Computed values

[MACE-MPA-0 (machine-learned potential)] Pd2Si [Fm-3m]: energy of formation = -0.63 eV/atom; vs experiment: Pd2Si (P-62m): formation enthalpy -240.2 kJ/mol
[SevenNet-l3i5 (machine-learned potential)] Cd2Zn2S3Se [P3m1]: energy of formation = -0.67 eV/atom
[PBEsol] La2ScAlO6 [P4/mbm]: energy of formation = -3.51 eV/atom
[PET-OMat-S (machine-learned potential)] Ge13Si3 [Cm]: energy of formation = 0.01 eV/atom